- Li$_{2}$CaGeSe$_{4}$ (I$\bar{4}$2m, tetragonal): HSE06 hybrid DFT computed band gap 2.11 eV
- Hf$_{6}$In$_{2}$N (P$\bar{3}$m1, trigonal), (10$\bar{1}$0) face: the study of adsorption in HSE06+D4 (starting from r2SCAN's structures) adsorption energy of H by HSE06+D4 -1.20 eV, adsorption energy of N by HSE06+D4 -3.19 eV, adsorption energy of H less that of N by HSE06+D4 1.98 eV
- HoRh2 (Fd-3m): r2SCAN meta-GGA shear modulus 68 GPa, Young's modulus 181 GPa
- rock-salt strontium telluride: r2SCAN meta-GGA net moment 0.00 μB/atom
- ZnIn$_{2}$TeS$_{3}$ (P2/m, monoclinic): r2SCAN+rVV10 step in the vacuum level across a free layer 0.00 eV
- Hf$_{5}$CuPb$_{3}$ (P6$_{3}$/mcm, hexagonal): r2SCAN meta-GGA elongation of the equilibrium shape 1.13, flatness of the equilibrium shape 1, share of the equilibrium shape on its main form of face 52 %, mean surface energy of the equilibrium shape 1.35 J/m², formation energy of a 5 nm particle 0.054 eV per atom, sphericity of the equilibrium shape 0.93
- NdAuAl (Pnma, orthorhombic): r2SCAN meta-GGA energy of formation -0.81 eV/atom
- CaNi$_{2}$Al (Pmma, orthorhombic), (001) face, spin polarisation off: r2SCAN meta-GGA surface energy 0.68 J/m2
- Cu$_{3}$PTe$_{4}$ (I$\bar{4}$2m, tetragonal): r2SCAN+rVV10 net moment 0.00 μB/atom
- Ba3Nb5O15 (P4/mbm): r2SCAN+rVV10 volume 13.8 Å³/atom
- BeSnAsP (Cc, monoclinic), In$_\text{Sn}$ defect: a hydrogen-like model (on r2SCAN's band mass) (remark: a hydrogen-like estimate) defect's acceptor level, above the valence-band top 0.03 eV, defect's deepest level, from the nearer band edge 0.03 eV
- Ti$_{8}$Si (I4/mmm, tetragonal): r2SCAN meta-GGA elongation of the equilibrium shape 1.01, flatness of the equilibrium shape 1, mean surface energy of the equilibrium shape 1.989 J/m², formation energy of a 5 nm particle 0.096 eV per atom, sphericity of the equilibrium shape 0.96
- perovskite barium stannate: RPA on RPBE's orbitals, for r2SCAN's lowest face surface energy by the RPA 1.34 J/m²
- PdSnAs (P2$_{1}$/c, monoclinic): r2SCAN+rVV10 elongation of the equilibrium shape 1.04, flatness of the equilibrium shape 1.143, share of the equilibrium shape on its main form of face 22 %, mean surface energy of the equilibrium shape 1.11 J/m², formation energy of a 5 nm particle -0.185 eV per atom, sphericity of the equilibrium shape 0.93
- SrIr$_{2}$ (Fd$\bar{3}$m, cubic), (100) face: r2SCAN meta-GGA surface energy 1.42 J/m2
- Na$_{2}$SrMnV$_{2}$O$_{8}$ (P2$_{1}$/c, monoclinic), Li$_\text{i}$ defect: r2SCAN+U binding energy of one added Li atom 0.30 eV, voltage for one added Li atom 0.30 V, volume that one added Li atom takes up 6.1 Å³, change of the cell's net moment with one Li atom added 1 μB
- D019 Co$_{3}$Pt (P6$_{3}$/mmc, hexagonal): r2SCAN meta-GGA root-mean-square Fermi velocity 5.59 10⁵ m/s, plasma frequency along a 5.38 eV, plasma frequency along b 5.38 eV, plasma frequency along c 6.27 eV
- Ti$_{2}$PdN (P6$_{3}$/mmc, hexagonal): r2SCAN meta-GGA density 7.09 g/cm³, energy above competing phases 53 meV/atom, cohesive energy 5.81 eV/atom, states at Fermi level 0.78 per eV per atom
- cerium oxytelluride (Ce$_{2}$O$_{2}$Te) (I4/mmm, tetragonal): r2SCAN meta-GGA net moment 0.40 μB/atom
- SrSc$_{2}$S$_{4}$ (Pnma, orthorhombic), neutral V$_\text{S}$ defect, S-rich chemical potentials: r2SCAN meta-GGA defect formation energy 4.30 eV
- Ta$_{5}$Ge$_{3}$ (I4/mcm, tetragonal), N$_\text{i}$ defect: r2SCAN meta-GGA binding energy of one added N atom 0.31 eV, volume that one added N atom takes up 10.5 Å³, change of the cell's net moment with one N atom added 0.00 μB
- Tl2Cu2SnS4 (Fmm2): r2SCAN+rVV10 density 6.56 g/cm³, energy above competing phases 34 meV/atom, cohesive energy 3.60 eV/atom
- LuRu (Pm$\bar{3}$m, cubic), (111) face: r2SCAN meta-GGA work function 3.72 eV
- ordered Hf$_{0.5}$Zr$_{1.5}$C (P$\bar{3}$m1, trigonal), spin polarisation off: r2SCAN meta-GGA volume 17.2 Å³/atom
- Hg$_{8}$Cd$_{3}$MoTe$_{12}$ (P1, triclinic): r2SCAN+rVV10 shear modulus 11 GPa, Young's modulus 31 GPa
- LaAg3S3 (R-3): r2SCAN meta-GGA density 5.78 g/cm³, energy above competing phases 37 meV/atom, cohesive energy 4.02 eV/atom
- Ru2Be2Ga (I4/mmm): r2SCAN meta-GGA (remark: the magnetic order is undecided) largest atomic moment 0.25 μB, magnetisation 0.00 T, size of the spin polarisation at Fermi level 0.00 %, lead of parallel spins over the best other order -2 meV per magnetic atom
- AgPS (I$\bar{4}$, tetragonal): HSE06 hybrid DFT computed least direct gap 2.40 eV, computed band gap with spin-orbit coupling 2.17 eV
- BaAuGa (P6$_{3}$/mmc, hexagonal), (10$\bar{1}$3) face: r2SCAN meta-GGA surface energy 0.58 J/m2
- Ga$_{3}$SiCN$_{3}$ (Pm, monoclinic): the study of doping limits (r2SCAN, against HSE06's band edges) n-type doping limit below the conduction-band bottom 0.93 eV, p-type doping limit above the valence-band top 2.14 eV
- β-Gd$_{2}$B$_{4}$O$_{9}$, (10$\bar{1}$) face: r2SCAN meta-GGA surface energy 0.82 J/m2
- ScHf (P$\bar{6}$m2, hexagonal), (11$\bar{2}$0) face: r2SCAN meta-GGA surface energy 1.63 J/m2